| Compound | System | Method | Remark | Result |
|---|---|---|---|---|
| clean WC(0001) (W-terminated) | reaction Ru(EtCp)2 → C14H17Ru* + H* (by C-H scission; Ru(EtCp)2 = bis(ethylcyclopentadienyl)ruthenium) at a full inhibitor layer of (dimethylamino)trimethylsilane (bound by SiMe3(NMe2) → SiC4H12N* + CH3*; 1.1 per nm²), 0.88 nm² supercell, gas pressure 10 Pa | transition-state theory on rev-vdW-DF2//r²SCAN+rVV10 | not checked against measurements; an unconfirmed saddle; crowded by its periodic images; with estimated vibrations | Arrhenius activation energy of the reaction from the adsorbed state at 250 °C 0.43 eV; log10 of the forward rate constant from the adsorbed state (s⁻¹) at 250 °C 9.3 |
| amorphous HfO2 with 6.7 OH per 100 Å² of surface | reaction C3H7O* + H2O → iPrOH + OH* at a full inhibitor layer of isopropanol (bound by iPrOH + OH* → C3H7O* + H2O; 5.0 per nm²), 1.19 nm² supercell, gas pressure 10 Pa | transition-state theory on optB88-vdW//r²SCAN+rVV10 | r2SCAN+rVV10 missed its lab check on layers' densities and losses; an unconfirmed saddle; one patch of a glass that a learned potential made; the top comes before the co-reactant splits; with estimated vibrations | Arrhenius activation energy of the reaction from the adsorbed state at 250 °C 0.92 eV; log10 of the forward rate constant from the adsorbed state (s⁻¹) at 250 °C 6.5; log10 of the reaction probability per surface collision at 250 °C -3.0 |
| methylated a-SiO2 (SiOCH model) with 2.8 Si-CH3 and 1.4 OH per nm² | reaction O-H* + Ru(acac)2(CO)2 → O-Ru(acac)(CO)2* + Hacac (Ru(acac)2(CO)2 = bis(acetylacetonato)dicarbonylruthenium) at a full inhibitor layer of (dimethylamino)trimethylsilane (bound by SiMe3(NMe2) + H* → SiC3H9* + C2H7N; 0.7 per nm²), 1.45 nm² supercell, gas pressure 10 Pa | transition-state theory on optB88-vdW//r²SCAN+rVV10 | not checked against measurements; from a constrained structure, not a true saddle; one patch of a glass that a learned potential made; the slab may have a lower form; the top may be a constrained point on the way into the layer; with estimated vibrations | Arrhenius activation energy of the reaction from the adsorbed state at 250 °C 1.66 eV; log10 of the forward rate constant from the adsorbed state (s⁻¹) at 250 °C -4.3; lg(k_rev/s⁻¹), T = 250 °C 9.1; log10 of the reaction probability per surface collision at 250 °C -15.0 |
| bare Cu(111) | reaction C6H5S* + H2O → PhSH + OH* at a full inhibitor layer of benzenethiol (bound by PhSH → C6H5S* + ½ H2; 5.4 per nm²), 1.48 nm² cell, gas at 10 Pa | transition-state theory on optB88-vdW//r²SCAN+rVV10 | r2SCAN+rVV10 missed its lab check on layers' densities and losses; includes a rearrangement of the surface | Arrhenius activation energy of the reaction from the adsorbed state at 250 °C 0.44 eV; log10 of the forward rate constant from the adsorbed state (s⁻¹) at 250 °C 9.2 |
| a-MoO3 with 4.1 OH/nm² (Mo native oxide model) | reaction [C4H9O3P]H* + Ru(EtCp)2 → [C4H9O3P]Ru(EtCp)* + EtCpH (Ru(EtCp)2 = bis(ethylcyclopentadienyl)ruthenium) at a full inhibitor layer of butylphosphonic acid (bound by BuPO3H2 + OH* → PC4H10O3* + H2O; 3.4 per nm²), 1.46 nm² supercell, gas pressure 10 Pa | transition-state theory on optB88-vdW//r²SCAN+rVV10 | not checked against measurements; its electronic state is in doubt; may be too low, as electrons probably enter the slab's coarsely sampled conduction band; one patch of a glass that a learned potential made; with estimated vibrations | Arrhenius activation energy of the reaction from the adsorbed state at 250 °C 2.19 eV; log10 of the forward rate constant from the adsorbed state (s⁻¹) at 250 °C -7.3; log10(r_fwd / s⁻¹) per site at 250 °C, reverse reaction neglected -13.3 |
| β-Si3N4(0001) with 6.0 OH and 6.0 NH per nm², carrying the product of O-H* + Ru(EtCp)(NC4H4) → O-Ru(EtCp)* + pyrrole | reaction Ru(EtCp)* + H2 → RuH(EtCp)* + H* (with that H on an atom that held the fragment), 1.50 nm² supercell, gas pressure 10 Pa | transition-state theory on rev-vdW-DF2//r²SCAN+rVV10 | not checked against measurements; the slab has a lower form | Arrhenius activation energy of the reaction from the adsorbed state at 250 °C 1.03 eV; log10 of the forward rate constant from the adsorbed state (s⁻¹) at 250 °C 3.0; lg(k_rev/s⁻¹), T = 250 °C 8.9; log10(r_fwd / s⁻¹) per site at 250 °C, reverse reaction neglected -2.9 |
| Ru(0001)-(2×2)-O (0.25 ML, hcp sites) | reaction Hf(NMe2)4 → C8H23HfN4* + H* (by C-H scission, on the surface's metal atoms; Hf(NMe2)4 = tetrakis(dimethylamido)hafnium) at a full inhibitor layer of aniline (bound by aniline → C6H6N* + ½ H2; 4.0 per nm²), less one molecule per cell,, 1.76 nm² supercell, gas pressure 10 Pa | transition-state theory on r²SCAN+rVV10 | not checked against measurements; with estimated vibrations | Arrhenius activation energy of the reaction from the adsorbed state at 250 °C 0.82 eV; log10 of the frequency factor for reaction of the adsorbed molecule in s⁻¹ at 250 °C 9.7; log10 of the forward rate constant from the adsorbed state (s⁻¹) at 250 °C 1.8; lg(k_rev/s⁻¹), T = 250 °C 12.2; log10 of the reaction probability per surface collision at 250 °C -7.0 |
| (2×1)-reconstructed Si0.5Ge0.5(100) with each dimer atom capped by one H | reaction Si-H* + PH2(tBu) → Si-PH(tBu)* + H2 (PH2(tBu) = (tert-butyl)phosphine), 1.22 nm² supercell, gas pressure 10 Pa | transition-state theory on ωB97M-V//r²SCAN+rVV10 | r2SCAN+rVV10 missed its lab check on sticking probabilities; one random arrangement of the alloy; with estimated vibrations | Arrhenius activation energy of the reaction from the adsorbed state at 250 °C 2.19 eV; log10 of the forward rate constant from the adsorbed state (s⁻¹) at 250 °C -9.1; lg(k_rev/s⁻¹), T = 250 °C -5.3; log10 of the reaction probability per surface collision at 250 °C -21.9 |
| bare W(110) | reaction Hf(MeCp)2Me2 → C14H19Hf* + H* (by C-H scission; Hf(MeCp)2Me2 = dimethylbis(methylcyclopentadienyl)hafnium) at a full inhibitor layer of bis(dimethylamino)dimethylsilane (bound by SiMe2(NMe2)2 → SiC4H12N* + C2H6N*; 1.3 per nm²), less one molecule per cell,, 1.48 nm² cell, gas at 10 Pa | transition-state theory on rev-vdW-DF2//r²SCAN+rVV10 | not checked against measurements; a higher saddle may lie on the way; with estimated vibrations | Arrhenius activation energy of the reaction from the adsorbed state at 250 °C 0.23 eV; log10 of the forward rate constant from the adsorbed state (s⁻¹) at 250 °C 10.9; lg(k_rev/s⁻¹), T = 250 °C 3.8; log10 of the reaction probability per surface collision at 250 °C 0.0 |
| bare C54-TiSi2(001) | reaction Hf(NMe2)4 → C8H23HfN4* + H* (by C-H scission; Hf(NMe2)4 = tetrakis(dimethylamido)hafnium), 1.57 nm² cell, gas at 10 Pa | transition-state theory on optB88-vdW//r²SCAN+rVV10 | r2SCAN+rVV10 missed its lab check on sticking probabilities; the slab has a lower form | Arrhenius activation energy of the reaction from the adsorbed state at 250 °C 0.87 eV; log10 of the forward rate constant from the adsorbed state (s⁻¹) at 250 °C 4.3; lg(k_rev/s⁻¹), T = 250 °C 11.7 |
| wurtzite-type CoO(0001) surface with a bridging OH coverage of 5.7 nm⁻² (model of the native oxide of Co) | reaction [C4H9S]* + Ru(tmm)(CO)3 → [C4H9S]Ru(tmm)(CO)2* + CO (Ru(tmm)(CO)3 = tricarbonyl(trimethylenemethane)ruthenium) at a full inhibitor layer of butanethiol (bound by BuSH + OH* → C4H9S* + H2O; 5.7 per nm²), 1.40 nm² supercell, gas pressure 10 Pa | transition-state theory on rev-vdW-DF2//r²SCAN+rVV10 | not checked against measurements; from a constrained structure, not a true saddle; this method nearly closes the oxide's gap; with estimated vibrations | Arrhenius activation energy of the reaction from the adsorbed state at 250 °C 6.71 eV; log10 of the forward rate constant from the adsorbed state (s⁻¹) at 250 °C -51.6; log10 of the reaction probability per surface collision at 250 °C -67.1 |
| clean NiAl(110) | reaction Hf(NMe2)4 → Hf(NMe2)3* + NMe2* (Hf(NMe2)4 = tetrakis(dimethylamido)hafnium) at a full inhibitor layer of butanethiol (bound by BuSH → C4H9S* + ½ H2; 6.5 per nm²), less one molecule per cell,, 0.92 nm² supercell, gas pressure 10 Pa | transition-state theory on rev-vdW-DF2//r²SCAN+rVV10 | not checked against measurements; a lower path may exist; a surface atom is drawn up, over an unknown barrier; an inhibitor lifts off the surface, over an unknown barrier; an unconfirmed saddle; includes a rearrangement of the surface; the inhibitors move aside, over an unknown barrier; the reference layer relaxed to a lower form; with estimated vibrations | Arrhenius activation energy of the reaction from the adsorbed state at 250 °C 2.60 eV; log10 of the forward rate constant from the adsorbed state (s⁻¹) at 250 °C -16.5; log10(r_fwd / s⁻¹) per site at 250 °C, reverse reaction neglected -25.5 |
| pristine Mo(110) | reaction [C4H9S]* + AlCl3 → Cl* + [C4H9S]AlCl2 at a full inhibitor layer of butanethiol (bound by BuSH → C4H9S* + ½ H2; 5.9 per nm²), 1.54 nm² supercell, gas pressure 10 Pa | transition-state theory on r²SCAN+rVV10 | not checked against measurements; from a constrained structure, not a true saddle; the products lie above the transition state; the top may be a constrained point on the way into the layer; with estimated vibrations | Arrhenius activation energy of the reaction from the adsorbed state at 250 °C 2.29 eV; log10 of the frequency factor for reaction of the adsorbed molecule in s⁻¹ at 250 °C 12.6; log10 of the forward rate constant from the adsorbed state (s⁻¹) at 250 °C -9.5; log10 of the reaction probability per surface collision at 250 °C -21.6 |
| distorted bare cubic TaN(100) surface | reaction butanal → C4H7O* + H* (by C-H scission, on the surface's metal atoms), 1.54 nm² supercell, gas pressure 10 Pa | transition-state theory on optB88-vdW//r²SCAN+rVV10 | r2SCAN+rVV10 missed its lab check on sticking probabilities; a bond of the adsorbed molecule is much longer than in the gas; a lower path may exist; a structure isn't fully relaxed; its electronic state is in doubt; the ideal slab's distortion is peculiar to this cell; with estimated vibrations | Arrhenius activation energy of the reaction from the adsorbed state at 250 °C 1.18 eV; log10 of the forward rate constant from the adsorbed state (s⁻¹) at 250 °C 3.0 |
| TiN(111), with a full layer of O in the places of the next N, and H on one O in three | reaction O-H* + MoO2(acac)2 → O-MoO2(acac)* + Hacac (MoO2(acac)2 = bis(acetylacetonato)dioxomolybdenum), 1.62 nm² cell, gas at 10 Pa | transition-state theory on r²SCAN+rVV10 | this method missed its lab check on sticking probabilities; a structure isn't fully relaxed; includes a rearrangement of the surface; other bonds change too; the path was followed in a higher electronic state | Arrhenius activation energy of the reaction from the adsorbed state at 250 °C 1.65 eV; log10 of the frequency factor for reaction of the adsorbed molecule in s⁻¹ at 250 °C 13.0; log10 of the forward rate constant from the adsorbed state (s⁻¹) at 250 °C -2.9 |
| Si(100)(2×1) saturated with one OH/H pair per dimer (all OH on one side of the row) | reaction Si-H* + MoCl5 → Si-Cl* + MoHCl4 at a full inhibitor layer of (dimethylamino)trimethylsilane (bound by SiMe3(NMe2) + H* → SiC3H9* + C2H7N; 3.4 per nm²), less one molecule per cell,, 1.18 nm² supercell, gas pressure 10 Pa | transition-state theory on rev-vdW-DF2//r²SCAN+rVV10 | not checked against measurements; an electron may have moved between the precursor and the surface; an unconfirmed saddle; with estimated vibrations | Arrhenius activation energy of the reaction from the adsorbed state at 400 °C 1.44 eV; log10 of the forward rate constant from the adsorbed state (s⁻¹) at 400 °C 1.5 |